Al₃BC₃ (P6₃/mmc, No. 194) by HSE06, on r2SCAN's cells => pressure derivative of the HSE06 energy gap 4.6 meV per GPa, volume deformation potential aV of the HSE06 gap -0.74 eV
Rh2O3 (Immm) by HSE06, on r2SCAN's cells => pressure derivative of the HSE06 energy gap 25.2 meV per GPa, volume deformation potential aV of the HSE06 gap -4.85 eV